{"formula": "an O vacancy with added N near the interface of amorphous SiO2 on amorphous InGaZnO4", "case": "1.2 Å into the amorphous InGaZnO4 from interface 2", "xc": "HSE", "remark": "one site in one model; a metastable level; includes a wider rearrangement of the stack; its depth differs with its charge; this method missed its lab check", "(+2/+1) charge transition level above the a-InGaZnO₄ VBM [eV]": 1.50}